the reaction CH3CH(CH3)OH* → CH3CH(CH3)O* + H* on Ir(111) precovered with 1.9 hfac per nm², 1.61 nm² cell, hfac: hexafluoroacetylacetonate / r2SCAN+rVV10//rev-vdW-DF2 (remark: the same calculation in rev-vdW-DF2 missed its lab check on clean surfaces' barriers; any barrier to entering the layer is left out) / transition-state energy referenced to the vapour-phase reactant -0.34 eV
dissociation of adsorbed MoF$_6$ into adsorbed MoF$_5$ and F on O-precovered Mo(110) (10.7 O atoms per nm²), 1.12 nm² cell / optB88-vdW//rev-vdW-DF2 (remark: the same calculation in rev-vdW-DF2 missed its lab check on clean surfaces' barriers; the layer has a lower arrangement that the search missed; the layer rearranges into a higher form than its reference, and a lower one may exist; any barrier to entering the layer is left out) / transition-state energy referenced to the vapour-phase reactant -1.28 eV